monoclinic Ti₂HfS₄Se₂ (Cm)
functional: HSE06+D3(BJ)
calculated band gap: 0.69 eV